Simulation summary

Calculations on orthorhombic ordered Na$_{0.25}$Li$_{0.75}$S in C222 with HSE06 yield a hole mass (harmonic mean over directions) of 0.789 m_e.

Calculations on orthorhombic Cu$_5$AgNi$_2$ in Pmm2 with EAM (force field) yield a bulk modulus of 125 GPa.